Computed values

K$_2$Pd$_3$Te$_4$ [No. 69], $\mathrm{Br_{Te}}$ defect, substituted fraction x = 1/16; DFT (r2SCAN); lattice constant a 6.592 Å; lattice constant b 11.85 Å; lattice constant c 14.00 Å; mean distance from the doped site to its 3 nearest neighbours 2.696 Å; change in volume per atom -0.733 %
MgAl$_2$O$_4$ [No. 63], $\mathrm{C_{O}}$ defect (next to 3 Al), substituted fraction x = 1/24; hybrid DFT (HSE06); lattice constant a 2.802 Å; lattice constant b 9.183 Å; lattice constant c 9.386 Å; mean distance from the doped site to its 3 nearest neighbours 2.038 Å; change in volume per atom 1.633 %